Calculated properties

- transition state in the aqueous cleavage of the Ge-Ge bond of GeH2(GeH3)-GeH3 (a cluster model of germanium) by HF, 1 further explicit water, etchant at 1 mol/L, direct path with no adduct; at this point: Ge-F forms, Ge-Ge breaks and H transfer: B3LYP-D4/C-PCM Ge-Ge distance (bond to the leaving group) 2.771 Å, magnitude of the imaginary frequency 814 cm-1, Ge-F distance (forming bond) 2.859 Å, angle between the forming bond and the bond to the leaving group 66 degrees
- the first transition state in the aqueous oxidation of the Ge-Ge bond of Ge(OH)F2-GeH3 (a cluster model of germanium) by H2O2, 3 further explicit waters, etchant at 1 mol/L, multistep oxidation; at this point: Ge-O forms, Ge-Ge breaks and 2 H transfers: B3LYP-D4/C-PCM Ge-Ge distance (bond to the leaving group) 2.902 Å, magnitude of the imaginary frequency 404 cm-1
- the first intermediate in the aqueous cleavage of the Ge-Ge bond of Ge(OH)F2-GeH3 (a cluster model of germanium) by OH⁻, 3 further explicit waters, etchant at 1 mol/L, associative path; at this point: adduct: B3LYP-D4/C-PCM Ge-Ge distance (bond to the leaving group) 2.433 Å
- transition state in the aqueous oxidation of the Ge-Ge bond of GeH2(GeH3)-GeH3 (a cluster model of germanium) by H2O2, 2 further explicit waters, etchant at 1 mol/L, one-step oxidation; at this point: 2 Ge-O bonds form, Ge-Ge breaks and O-O breaks: B3LYP-D4/C-PCM Ge-Ge distance (bond to the leaving group) 2.531 Å, magnitude of the imaginary frequency 461 cm-1, Ge-O distance (forming bond) 2.343 Å, angle between the forming bond and the bond to the leaving group 58 degrees
- fourth transition state in the aqueous cleavage of the Ge-Ge bond of Ge(OH)3-GeH3 (a cluster model of germanium) by water (helped by H3PO4), 3 further explicit waters, etchant at 1 mol/L, associative path; at this point: Ge-Ge breaks and H transfer: B3LYP-D4/C-PCM Ge-Ge distance (bond to the leaving group) 3.524 Å, magnitude of the imaginary frequency 71 cm-1
- transition state in the aqueous oxidation of the Ge-Ge bond of Ge(GeH3)(SiH3)(OH)-GeH3 (a cluster model of SiGe) by H2O2, 3 further explicit waters, etchant at 1 mol/L, one-step oxidation; at this point: 2 Ge-O bonds form, Ge-Ge breaks and O-O breaks: B3LYP-D4/C-PCM Ge-Ge distance (bond to the leaving group) 2.543 Å, magnitude of the imaginary frequency 494 cm-1, Ge-O distance (forming bond) 2.087 Å, angle between the forming bond and the bond to the leaving group 66 degrees
- third transition state in the aqueous oxidation of the Ge-Ge bond of GeH(OH)2-GeH3 (a cluster model of germanium) by H2SO5, 3 further explicit waters, etchant at 1 mol/L, its parts already together, multistep oxidation; at this point: 2 Ge-O bonds form, Ge-Ge breaks and O-O breaks: B3LYP-D4/C-PCM Ge-Ge distance (bond to the leaving group) 2.579 Å, magnitude of the imaginary frequency 497 cm-1, Ge-O distance (forming bond) 3.206 Å, angle between the forming bond and the bond to the leaving group 90 degrees
- second intermediate in the aqueous oxidation of the Ge-Ge bond of GeH(OH)2-GeH3 (a cluster model of germanium) by H2O2 with HF, 3 further explicit waters, etchant at 1 mol/L, its parts already together, multistep oxidation; at this point: adduct: B3LYP-D4/C-PCM Ge-Ge distance (bond to the leaving group) 2.481 Å, Ge-F distance (new bond) 1.933 Å, angle between the new bond and the bond to the leaving group 167 degrees